DFT results

Crystal & Symmetry & Theory & Bulk modulus [GPa] \\
\hline
Ga$_{5}$PAs$_{4}$ & R3m, rhombohedral & DFT (PBEsol) & 72 \\
LuScSi2O7 & C2 & SevenNet-l3i5 (machine-learned potential) & 153 \\
HfTiN2 & P-6m2 & DFT (PBE) & 261 \\
Ga4Al2As5P & P1 & MACE-MPA-0 (machine-learned potential) & 76 \\